Calculated properties

Task: estimate the r2SCAN result for NaMg2AlSe4 (I-42m).
Answer: formation energy -1.3 eV per atom